Simulation summary

formula; system; theory; remark; result
HCOOH* dissociation to COOH* and H* on Ir(111) with 1.9 preadsorbed methylcyclopentadienyl groups per nm²; 1.61 nm² cell; r2SCAN+rVV10//rev-vdW-DF2; "the same calculation in rev-vdW-DF2 missed its lab check on clean surfaces' barriers; any barrier to entering the layer is left out"; energy of the activated complex relative to the reactant in the gas phase -0.50 eV
RhH(PF3)4* → RhH(PF3)3* + PF3* on NH-precovered Rh(111) (5.7 NH/nm²); 1.57 nm² cell; r2SCAN+rVV10//rev-vdW-DF2; "the same calculation in rev-vdW-DF2 missed its lab check on clean surfaces' barriers; any barrier to entering the layer is left out; the slab's lower magnetic state isn't used"; energy of the activated complex relative to the reactant in the gas phase -1.88 eV
Mo((CH3)3CN)2Cl2(ads) → Mo((CH3)3CN)2Cl(ads) + Cl(ads) on the Mo(110) surface precovered with 11.4 O atoms per nm²; 1.75 nm² cell; RPBE//rev-vdW-DF2; "the layer has a lower arrangement that the search missed; the barrier may be too high, as the path starts above the reactants' lowest state; the layer rearranges into a higher form than its reference, and a lower one may exist"; energy of the activated complex relative to the reactant in the gas phase 2.58 eV
reaction Ru(Me-amd)2(CO)2* → Ru(Me-amd)(CO)2* + Me-amd* on Ru(10-15) precovered with 5.9 Si per nm²; 1.69 nm² cell, Me-amd: N,N'-dimethylacetamidinate; r2SCAN+rVV10//rev-vdW-DF2; the same calculation in rev-vdW-DF2 missed its lab check on clean surfaces' barriers; "energy of the activated complex relative to the reactant in the gas phase -3.53 eV; change in transition-state energy from the clean surface, with both energies relative to the gas 2.80 eV"
the reaction CuI* → Cu* + I* on Al-terminated θ-CuAl2(001) precovered with 21.9 Cu per nm²; 1.46 nm² cell; optB88-vdW//rev-vdW-DF2; "the same calculation in rev-vdW-DF2 missed its lab check on clean surfaces' barriers; the layer has a lower arrangement that the search missed; the barrier may be far too high, as the path may not begin at the reactant's lowest pose; the surface itself rearranges; counts from the reactant's rearranged layer; the top may be too high, as its layer is in a higher form than the reactant's; the layer is metastable; the top lies below the separated reactants or products"; "energy of the activated complex relative to the reactant in the gas phase -2.61 eV; change in transition-state energy from the clean surface, with both energies relative to the gas 0.29 eV"
the reaction Ni(tmeda)Cl2* → Ni(tmeda)Cl* + Cl* on Ni/Si-terminated NiSi(111) precovered with 2.6 N(CH3)2 per nm²; 1.54 nm² cell, tmeda: tetramethylethylenediamine; RPBE//rev-vdW-DF2; "the barrier may be too high, as the path starts above the reactants' lowest state; any barrier to entering the layer is left out; may be bound too weakly, as this method favours another spin"; energy of the activated complex relative to the reactant in the gas phase 2.64 eV
the reaction Co(iPr-amd)2* → Co(iPr-amd)* + iPr-amd* on Si-terminated CoSi2(111) precovered with 4.0 I per nm²; 1.49 nm² cell, iPr-amd: N,N'-diisopropylacetamidinate; rev-vdW-DF2; "this method missed its lab check on clean surfaces' barriers; a lower path may have been missed; any barrier to entering the layer is left out"; energy of the activated complex relative to the reactant in the gas phase 0.03 eV
the reaction Nb(CH3)3Cl2* → Nb(CH3)2Cl2* + CH3* on Si-terminated NbSi2(10-12) precovered with 9.8 H per nm²; 1.53 nm² cell; RPBE//rev-vdW-DF2; the layer rearranges into a higher form than its reference, and a lower one may exist; "energy of the activated complex relative to the reactant in the gas phase 1.31 eV; change in transition-state energy from the clean surface, with both energies relative to the gas 0.75 eV"
reaction TiCpCl3* → TiCl3* + (Cp)* on Si-terminated C54-TiSi2(111) precovered with 17.6 Ti per nm²; 1.36 nm² cell; rev-vdW-DF2; "this method missed its lab check on clean surfaces' barriers; DFT didn't follow the whole path"; energy of the activated complex relative to the reactant in the gas phase -3.86 eV